{"compound": "TaRuCo", "space_group": "P63/mmc", "system": "neutral Co vacancy, 36-atom cell", "method": "AM05", "average DOS within approximately ±0.4 eV of the Fermi level [states/eV per atom]": 0.739}
{"compound": "tetragonal Ta5 W4 Zn1(101) slab", "space_group": "P4/mmm, #123", "system": "slab thickness = 12.7 Å", "method": "r²SCAN", "average DOS within approximately ±0.2 eV of the Fermi level [states/eV per atom]": 0.631}
{"compound": "orthorhombic Al3 As3 Ga1 P1", "space_group": "Amm2, #38", "method": "HSE06", "theoretical max. energy gap near E_F [eV]": 2.008, "theoretical HOMO-LUMO gap [eV]": 2.008}
{"compound": "triclinic In1 Sb2 Se1", "space_group": "P1̄, #2", "method": "sX-LDA", "theoretical band-gap energy [eV]": 0.9}
{"compound": "gamma-salt of tartar", "system": "neutral C vacancy defect, 24-atom cell, μ_i = μ_i(pure element)", "method": "PBEsol", "formation energy [eV]": 6.7}
{"compound": "Ti6SnSb2", "space_group": "P-62m", "method": "PBEsol", "atomic volume [Å^3/atom]": 18}
{"compound": "tetragonal Co1 Pt4 V5", "space_group": "P4/mmm, #123", "method": "r²SCAN", "ΔH_f [eV per atom]": -0.5}
{"compound": "Co3Zn", "space_group": "P4/mmm", "method": "LDA", "average DOS within approximately ±0.2 eV of the Fermi level [states/eV per atom]": 1.256, "Fermi velocity averaged over the Fermi surface [10⁵ m/s]": 2.440, "degree of spin polarisation around E_F [%]": -65.61, "max. atomic spin moment m_s [μB]": 1.559}
{"compound": "monoclinic VMoO₅ (vanadyl molybdate)", "space_group": "Cm, #8", "system": "(010) facet, slab thickness = 5.6 Å", "method": "PBEsol", "E_surf [J/m2]": 0.6}
{"compound": "δ-molybdenum mononitride", "space_group": "P6₃mc, #186", "method": "vdW-DF3-opt2", "average DOS within approximately ±0.4 eV of the Fermi level [states/eV per atom]": 0.390}
{"compound": "cubic Cr1 F6 Rb2", "space_group": "Fm3̄m, #225", "system": "neutral Rb self-interstitial, 36-atom cell, μ_i = μ_i(pure element)", "method": "r²SCAN", "remark": "doubtful: the reference from which the result counts may be unsound", "formation energy [eV]": -4.3}
{"compound": "hexagonal Co1 Ni2 Ru1(112̄0) slab", "space_group": "P6̄m2, #187", "system": "slab thickness = 6.4 Å", "method": "BEEF-vdW", "remark": "doubtful: it includes the strain energy of another functional's geometry", "E_surf [J/m2]": 2.4}
{"compound": "trigonal Fe1 Ta1 Te2", "space_group": "P3m1, #156", "method": "rVV10", "average DOS within approximately ±0.2 eV of the Fermi level [states/eV per atom]": 0.513, "Fermi velocity averaged over the Fermi surface [10⁵ m/s]": 1.786, "degree of spin polarisation around E_F [%]": -63.16, "polycrystalline shear modulus in the Voigt-Reuss-Hill approximation [GPa]": 17.73, "isotropic Young's modulus in the Voigt–Reuss–Hill (VRH) scheme [GPa]": 47.36, "elastic modulus C11 [GPa]": 136.0}
{"compound": "TaWCN", "space_group": "P-6m2", "system": "neutral N vacancy, 32-atom cell", "method": "PBEsol", "average DOS within approximately ±0.4 eV of the Fermi level [states/eV per atom]": 0.341}
{"compound": "monoclinic Bi1 La1 Rb2 S4", "space_group": "P2/m, #10", "method": "HISS", "theoretical max. energy gap near E_F [eV]": 2.880, "theoretical HOMO-LUMO gap [eV]": 2.880}
{"compound": "tetragonal Hg19 Rb5", "space_group": "I4/m, #87", "system": "neutral Rb vacancy defect (17-fold site), 24-atom supercell", "method": "vdW-DF-C09", "average DOS within approximately ±0.4 eV of the Fermi level [states/eV per atom]": 0.295}
{"compound": "hexagonal Ag1 Hf1 Zn1(101̄0) slab", "space_group": "P6̄2m, #189", "system": "slab thickness = 20.1 Å", "method": "PBEsol", "E_surf [J/m2]": 1.8}
{"compound": "orthorhombic B4 La1 W1", "space_group": "Cmmm, #65", "method": "HSE06", "average DOS within approximately ±0.4 eV of the Fermi level [states/eV per atom]": 0.060}
{"compound": "rhombohedral gallium(III) fluoride(101̄0) slab", "system": "slab thickness = 7.2 Å", "method": "PBEsol", "remark": "doubtful: two programs disagree under PBEsol", "E_surf [J/m2]": 0.7}
{"compound": "rhombohedral Al1 La2 Pt1(112̄0) slab", "space_group": "R3m, #160", "system": "slab thickness = 6.8 Å", "method": "PBEsol", "E_surf [J/m2]": 1.2}
{"compound": "triclinic Ag2 F8 Pd1 Sn1(110) slab", "space_group": "P1̄, #2", "system": "slab thickness = 11.2 Å", "method": "vdW-DF2", "E_vac − E_VBM [eV]": 7.0}
{"compound": "orthorhombic Au1 Ba1", "space_group": "Pnma, #62", "system": "Au-site Cu, 1 of 16 replaced", "method": "PBEsol", "energy of substitution [eV]": 1.4}
{"compound": "trigonal Hf3 S2 Se1 Te3", "space_group": "P31m, #157", "system": "neutral Te vacancy defect, 27-atom supercell", "method": "r²SCAN+rVV10", "theoretical max. energy gap near E_F [eV]": 0.535, "theoretical HOMO-LUMO gap [eV]": 0.000}
{"compound": "trigonal C2 Ti1 W1", "space_group": "P31m, #157", "method": "LDA", "average DOS within approximately ±0.4 eV of the Fermi level [states/eV per atom]": 0.467}
{"compound": "tetragonal Co1 Ga1 Sc2", "space_group": "P4/mmm, #123", "system": "Co-site Al, 1 of 8 replaced", "method": "r²SCAN", "average DOS within approximately ±0.4 eV of the Fermi level [states/eV per atom]": 0.419, "degree of spin polarisation around E_F [%]": 20.29, "total spin moment m_s of the cell [μB]": 5.95, "max. atomic spin moment m_s [μB]": 1.560}
{"compound": "monoclinic Cu1 F1 H1 O1", "space_group": "P2₁/c, #14", "system": "neutral O vacancy defect, 32-atom cell, μ_i = μ_i(pure element)", "method": "r²SCAN+D4", "formation energy [eV]": 3.8}
{"compound": "trigonal Al1 Cl1 Hg1 S1", "space_group": "P3m1, #156", "method": "rVV10", "lattice parameter a [Å]": 3.628, "unit-cell edge length c [Å]": 9.261}
{"compound": "orthorhombic Hg1 Mg2 S3 Sn1 Te1", "space_group": "Imm2, #44", "method": "LDA", "average DOS within approximately ±0.4 eV of the Fermi level [states/eV per atom]": 0.141}
{"compound": "orthorhombic Cu5 Pt6 Sb1(001) slab", "space_group": "Immm, #71", "system": "slab thickness = 11.9 Å", "method": "r²SCAN", "average DOS within approximately ±0.2 eV of the Fermi level [states/eV per atom]": 0.429}
{"compound": "CaZnSn", "space_group": "P63mc", "system": "(10-10) surface, 8.0 Å film", "method": "HSE06", "theoretical band-gap energy [eV]": 0.0}
{"compound": "tetragonal Co2 P2 Y1(100) slab", "space_group": "P4/nmm, #129", "system": "slab thickness = 3.9 Å", "method": "PBEsol+SOC", "average DOS within approximately ±0.2 eV of the Fermi level [states/eV per atom]": 0.701, "max. atomic spin moment m_s [μB]": 0.788, "largest magnitude of the atomic orbital moment μ_L [μB]": 0.036}
{"compound": "pyrite-type ruthenia", "system": "Ru-site Ag, 1 of 8 replaced", "method": "LAK", "average DOS within approximately ±0.4 eV of the Fermi level [states/eV per atom]": 0.548}